Compound & System & Method & Remark & Result \\
\hline
amorphous In-Ga-Zn oxide (In:Ga:Zn = 5:1:6) & Ga atom (bonded to 4 O at 1.85 to 1.90 Å), defect-free, quenched sample 4 & LAK on r2SCAN geometries & such values missed their lab check; a learned potential made the glass & C_Q(⁷¹Ga) 15.9 MHz \\
reaction MoCp(CO)2(NO)* → Mo(cyclo[CCHCHCHCH])(CO)2(NO)* + H* on Mo(110) precovered with 4.6 H per nm² & cell cross-section 1.75 nm^2 & RPBE//rev-vdW-DF2 & the barrier may be too high, as the path starts above the reactants' lowest state & forward barrier Ea,fwd, referenced to the adsorbed reactant 1.51 eV; Ea,app (from the gas-phase reactant) -1.91 eV; ΔΔE_TS (covered − clean, each vs. gas phase) -0.71 eV \\
Ta(N(CH₃)₂)3/TaSi₂(10-12) (Si-terminated) & - & rev-vdW-DF2 & - & smallest bond length between Ta of the adsorbate and Si of the surface 2.54 Å; minimum Ta-Ta bond length between adsorbate and surface 3.22 Å; smallest bond length between N of the adsorbate and Si of the surface 1.83 Å; length of the longest Ta-N bond within the adsorbed species 2.54 Å; length of the longest C-N bond within the adsorbed species 1.48 Å \\
clean monoclinic HfO₂(-111) slab & surface Hf atom (bonded to 6 O and H; 1.1 Å below the adsorbate-free surface's top heavy atom) beside intact adsorbed B2H6, areal coverage of 0.76 per square nanometer & PBEsol ΔSCF on r2SCAN+rVV10 geometries & its lab check passed, but had no case like this; at best metastable, as a reacted form is lower; less sure for a transition metal in a compound & EB(Hf 4f7/2) − EB(substrate Hf 4f7/2) 0.20 eV \\